Computed values

Compound  Space group  Case  Theory  Remark  Result
CIn₅N₄  #87  -  WC  -  average DOS within approximately ±0.2 eV of the Fermi level 0.468 states/eV per atom
Pt₅Yb  #191  +1.6% axial strain in the [0001] direction  DFT-PBEsol  doubtful: two programs disagree under PBEsol  average DOS within approximately ±0.2 eV of the Fermi level 0.598 states/eV per atom; strain energy 4.539 meV/atom